Crystal & Space group & System & Functional & Remark & Result & experimental value \\
\hline
tetragonal Zn$_{3}$Co & P4$_{2}$/mnm & - & WC & - & density of states N(E) averaged over approximately E$_{F}$ ± 0.4 eV 0.383 states/eV per atom; maximum spin magnetic moment on a single atom 0.001 μB & - \\
rhombohedral GeMo$_{2}$SnTe$_{6}$ & R3 & (0001) in-plane biaxial strain of -0.5% & rev-vdW-DF2 & - & a-axis lattice constant 7.193 Å; unit-cell parameter c 19.36 Å; mass density 6.599 g cm⁻³; mean nearest-neighbour (NN) spacing 2.763 Å; minimum first-shell coordination distance d$_{min}$ of Sn 3.025 Å; first-shell Sn bond distance (max.) 3.747 Å & - \\
tetragonal AlGaCdSe$_{4}$ & I$\bar{4}$ & - & DFT-r2SCAN & without LO-TO splitting & ω$_{max}$(Γ) 366 1/cm & - \\
tetragonal Hf$_{2}$Si$_{2}$PI & P4mm & under uniaxial strain of +1% in the [001] direction & DFT-PBEsol & - & average transverse strain -0.162 % & - \\
trigonal Se & P3221 & -0.8% uniaxial strain along [11-20] & PBE+D3(BJ) & - & a-axis lattice constant 4.040 Å; unit-cell parameter c 5.153 Å; mass density 5.430 g cm⁻³; mean nearest-neighbour (NN) spacing 2.448 Å; minimum first-shell coordination distance d$_{min}$ of Se 2.448 Å; first-shell Se bond distance (max.) 2.449 Å & unstrained Se (P3121): density = 4.82 g/cm³ (298 K); unstrained Se (γ, A8, P3121): a = 4.366, c = 4.954 Å (298 K) \\
orthorhombic ordered Sn$_{0.125}$Ge$_{0.875}$ & Pmm2 & - & GFN1-xTB (tight binding) & - & volume per atom 25.2 A^3/atom & - \\
rhombohedral Ni$_{7}$LaGd & R$\bar{3}$m & - & PBE+U & - & net spin moment 0.66 μ_B/atom & - \\
trilayer nickelate La438 & - & +2% biaxial (001) strain at constant perpendicular cell length & revPBE & doubtful & density of states N(E) averaged over approximately E$_{F}$ ± 0.4 eV 0.325 states/eV per atom & - \\
tetragonal CuLi$_{4}$F$_{5}$ & I4/mmm & - & DFT-PBEsol & - & heat of formation -2.46 eV/atom & - \\
tetragonal MoHfO$_{5}$ & I4mm & - & DFT-PBEsol & - & a-axis lattice constant 5.255 Å; unit-cell parameter c 9.619 Å; mass density 4.432 g cm⁻³; mean nearest-neighbour (NN) spacing 1.855 Å & - \\
rhombohedral Al$_{2}$ScYN$_{4}$ & R$\bar{3}$m & - & DFT-PBEsol & - & a-axis lattice constant 3.112 Å; unit-cell parameter c 30.05 Å; mass density 4.819 g cm⁻³; mean nearest-neighbour (NN) spacing 2.155 Å & - \\
tetragonal OsK$_{2}$F$_{5}$Br & I4mm & - & DFT-PBEsol & - & density of states N(E) averaged over approximately E$_{F}$ ± 0.2 eV 0.628 states/eV per atom; degree of spin polarisation around E$_{F}$ -100 %; maximum spin magnetic moment on a single atom 1.550 μB & - \\
cubic CoFe & Pm$\bar{3}$m & in the unit cell of FePd & SCAN & doubtful & density of states N(E) averaged over approximately E$_{F}$ ± 0.2 eV 0.252 states/eV per atom; degree of spin polarisation around E$_{F}$ 17.80 % & - \\
Al4PAs3 & Amm2 & - & GFN1-xTB (tight binding) & - & min. optical phonon freq. at Γ (imag. as negative) 48.28 1/cm & - \\
rhombohedral AlGaAsSb & R3m & - & MACE-MPA-0 (machine-learned potential) & - & min. optical phonon freq. at Γ (imag. as negative) 55.36 1/cm & - \\
orthorhombic AlGa$_{2}$As$_{3}$ & Imm2 & (001) in-plane biaxial strain of -0.75% & GLLB-SC & - & theoretical bandgap 1.76 eV & - \\
monoclinic ZnMg$_{2}$O$_{3}$ & C2/m & (001) in-plane biaxial strain of -2% & DFT-PBEsol & doubtful & first-shell Zn bond distance (max.) 2.171 Å & - \\
orthorhombic Ga$_{2}$InAs$_{3}$ & Imm2 & - & GFN1-xTB (tight binding) & without LO-TO splitting & ω$_{max}$(Γ) 253 1/cm & - \\
tetragonal Zn$_{2}$Na$_{2}$O$_{3}$ & P4$_{3}$2$_{1}$2 & - & DFT-PBEsol & - & theoretical bandgap 1.26 eV & - \\
ordered TiS$_{0.5}$Se$_{1.5}$ & - & ultrathin sheet & RPBE & - & density of states N(E) averaged over approximately E$_{F}$ ± 0.2 eV 0.193 states/eV per atom & - \\
NaLiAg2In4S8 & C2 & +4.5% biaxial strain in the (001) plane & HSE06@PBE & - & theoretical bandgap 1.94 eV & - \\
YAgGe & P-62m & - & DFT-r2SCAN & - & incompressibility 91 GPa & - \\
orthorhombic WTiO$_{5}$ & Amm2 & - & LAK & doubtful: it includes the strain energy of another functional's geometry & heat of formation -2.69 eV/atom & - \\
tetragonal SnTiPb$_{2}$O$_{6}$ & I4mm & (001) in-plane biaxial strain of -1% & DFT-PBEsol & - & strain perpendicular to the (001) plane 1.259 % & - \\